DFT results

BEEF-vdW on rescaled rev-vdW-DF2 geometries predicts that the Cl_Mo defect 4.4 Å below the Mo(110) surface (remark: the same calculation in rev-vdW-DF2 missed its lab check on pure metals) has a Cl_Mo defect formation energy with chemical potentials fixed by gas-phase HCl minus ½ H₂ for Cl and the elemental solid for Mo of 3.92 eV.

BEEF-vdW on rescaled rev-vdW-DF2 geometries gives substitutional B at the Si site 2.1 Å below the Ru/Si-terminated CsCl-type RuSi(110) surface (remark: the same calculation in rev-vdW-DF2 missed its lab check on pure metals) a B-on-Si defect formation energy E_f (chemical potentials: gas-phase BH₃ − 3/2 H₂ for B, elemental solid for Si) of 0.76 eV and an impurity segregation energy, E(this site) − E(same site type 4.2 Å deep) of -0.05 eV.

RPBE on rescaled rev-vdW-DF2 geometries predicts that a substitutional Hf atom in the top layer of Cu(110) (remark: the same calculation in rev-vdW-DF2 missed its lab check on pure metals) has a ΔE_sub (Hf from Hf(s), Cu to Cu(s)) of 0.64 eV and an impurity segregation energy, E(this site) − E(same site type 3.7 Å deep) of 0.32 eV.

RPBE on rescaled rev-vdW-DF2 geometries predicts that the NiSi(111) slab with one Ir atom substituted at the Ni site 4.0 Å below its Ni/Si-terminated surface (axes b < a < c) (remark: the same calculation in rev-vdW-DF2 missed its lab check on pure metals) has an Ir-for-Ni substitutional energy E_subst (reference states: pure solid Ir, pure ferromagnetic solid Ni) of -0.40 eV.

r2SCAN+rVV10 on rescaled rev-vdW-DF2 geometries predicts that Ni(100) (FM state) with Ti on one Ni site 5.2 Å deep (remark: the same calculation in rev-vdW-DF2 missed its lab check on pure metals) has a Ti-for-Ni substitutional energy E_subst (reference states: pure solid Ti, pure ferromagnetic solid Ni) of -1.26 eV.

RPBE on rescaled rev-vdW-DF2 geometries gives one Cl atom replacing one Si atom 4.5 Å under the Si-terminated (011) face of IrSi (axes b < a < c) (remark: the same calculation in rev-vdW-DF2 missed its lab check on pure metals; a whole plane shifted sideways, so it may depend on the slab's size) a Cl_Si defect formation energy with chemical potentials fixed by gas-phase HCl minus ½ H₂ for Cl and the elemental solid for Si of 4.71 eV.

BEEF-vdW on rescaled rev-vdW-DF2 geometries predicts that a substitutional Ta atom in the top layer of Ti(0001) (remark: the same calculation in rev-vdW-DF2 missed its lab check on pure metals; magnetic, but relaxed without spin) has a ΔE_sub (Ta from Ta(s), Ti to Ti(s)) of 0.46 eV.

RPBE on rescaled rev-vdW-DF2 geometries gives a substitutional In atom in the top layer of Ir(100) (remark: the same calculation in rev-vdW-DF2 missed its lab check on pure metals; the real surface reconstructs, unlike this one) an In-on-Ir defect formation energy E_f (chemical potentials: gas-phase InH₃ − 3/2 H₂ for In, elemental solid for Ir) of -3.10 eV and an impurity segregation energy, E(this site) − E(same site type 3.8 Å deep) of -2.11 eV.

rev-vdW-DF2 gives Hf in place of one Al atom 2.3 Å below the Al-terminated θ-CuAl2(001) surface (remark: this method missed its lab check on pure metals) a ΔE_sub (Hf from Hf(s), Al to Al(s)) of -0.15 eV and an impurity segregation energy, E(this site) − E(same site type 4.7 Å deep) of 0.17 eV.

RPBE on rescaled rev-vdW-DF2 geometries gives the In_Ru defect 4.6 Å below the Ru(101̄0) surface (remark: the same calculation in rev-vdW-DF2 missed its lab check on pure metals) an In-on-Ru defect formation energy E_f (chemical potentials: gas-phase InH₃ − 3/2 H₂ for In, elemental solid for Ru) of -0.56 eV.

BEEF-vdW on rescaled rev-vdW-DF2 geometries gives Sn in place of one W atom 5.1 Å below the Si-terminated tetragonal WSi2(112) surface (remark: the same calculation in rev-vdW-DF2 missed its lab check on pure metals) a substitution energy referenced to solid α-Sn and solid W of 4.66 eV.

r2SCAN+rVV10 on rescaled rev-vdW-DF2 geometries gives Al in place of one Ti atom in the top plane of the Si/Ti-terminated C54-TiSi2(131) surface (axes a < b < c) (remark: the same calculation in rev-vdW-DF2 missed its lab check on pure metals) a ΔE_sub (Al from Al(s), Ti to Ti(s)) of 0.94 eV and an impurity segregation energy, E(this site) − E(same site type 4.6 Å deep) of -1.90 eV.